{"formula": "low-density amorphous InGaZnO₄ (5.53 g/cm³)", "case": "O atom (bonded to 1 In and 2 Ga; 2.75 Å from the defect) at an O vacancy holding one H (charge -1; as H on metal; the missing O was bonded to 2 In and 1 Ga; nearest metals In at 1.9 Å, Ga at 1.9 Å, In at 2.1 Å, Zn at 3.9 Å and Zn at 3.9 Å)", "xc": "LAK on r²SCAN geometries", "remark": "such values missed their lab check; a learned potential made the glass; metals trap two of the electrons, and in HSE06 such forms are almost never as stable as charge +1", "C_Q (e²qQ/h) of ¹⁷O [MHz]": 3.95}